| Formula | Space group | Case | Theory | Remark | p-orbital spin population in the atom's PAW sphere [electrons] |
|---|---|---|---|---|---|
| β-silicon nitride | No. 176 | boron-for-silicon substitution adjacent to a missing nitrogen atom, charge +1, spin 1/2, on the N site with 3 Si at a mean 1.73 Å, about Cs symmetry, nucleus: N with 3 Si at 1.70 to 1.75 Å, 1.7 Å from the atom with the most spin, mean of 2 alike | HSE06 | this charge is never the stable one | 0.023 |
| monoclinic HfO2 | P21/c | Cu on Hf's site, charge -1, spin 1, about C1 symmetry, nucleus: O with 1 Cu at 1.95 Å and 2 Hf at 2.05 to 2.06 Å, 1.95 Å from the atom with the most spin | HSE06 | the ground state is unsure | 0.254 |
| alpha-quartz silica | No. 154 | carbon-for-silicon substitution adjacent to an oxygen interstitial, charge -1, spin 1/2, about C1 symmetry, nucleus: O with 1 Si at 1.64 Å, part of the defect and with the most spin | HSE06 | this charge is never the stable one | 0.679 |
| sinoite (disilicon dinitride oxide) | - | tin-for-silicon substitution, charge -1, spin 1/2, about C1 symmetry, nucleus: N with 2 Si at 1.66 Å and 1 Sn at 2.07 Å, 2.07 Å from the atom with the most spin | HSE06 | this charge is never the stable one | 0.098 |
| IGZO | No. 10 | fluorine interstitial adjacent to a fluorine interstitial, Ga and Zn ordered in rows, charge -1, spin 1/2, about Cs symmetry, nucleus: O with 2 Zn at 1.91 to 2.04 Å and 2 Ga at 1.93 to 2.05 Å, 2.44 Å from the atom with the most spin, mean of 2 alike | HSE06 | this charge is never the stable one | 0.043 |
| alpha-alumina | - | arsenic-for-oxygen substitution, charge 0, spin 1/2, about C2 symmetry, nucleus: O with 4 Al at 1.88 to 1.98 Å, 2.77 Å from the atom with the most spin, mean of 2 alike | HSE06 | - | 0.043 |
| β-gallium oxide | - | silicon-for-gallium substitution adjacent to an oxygen interstitial, charge 0, spin 1/2, on the Ga site with 4 O at a mean 1.84 Å, about C1 symmetry, nucleus: O with 1 Si at 1.70 Å, part of the defect and with the most spin | HSE06 | this charge is never the stable one | 0.586 |
| HfZrO4 | Pc | Ti on Hf's site, polar orthorhombic phase, Hf and Zr in alternate (001) planes, charge +2, spin 1, about C1 symmetry, nucleus: O with 1 Ti at 1.90 Å, 1 Zr at 2.25 Å and 1 Hf at 2.53 Å, 2.75 Å from the atom with the most spin | HSE06 | a lower, rearranged state exists | 0.407 |
| wurtzite AlN | P63mc | O on N's site next to interstitial H, charge +1, spin 1/2, about Cs symmetry, nucleus: N with 4 Al at 1.89 to 1.92 Å and 1 H at 2.14 Å, 2.14 Å from the atom with the most spin | HSE06 | this charge is never the stable one | 0.036 |